{"compound": "interstitial-type H defect near the boundary of non-crystalline Al2O3 on non-crystalline InGa3Zn2O8", "system": "2.4 Å into the amorphous Al2O3 from interface 2, bonded to 1 O at charge +1, bonded to 2 Al at charge -1", "method": "hybrid DFT (HSE06)", "remark": "one site in one model; shallow levels aren't counted", "most stable charge state over the full EF range of the a-InGa3Zn2O8 bandgap [e]": 1}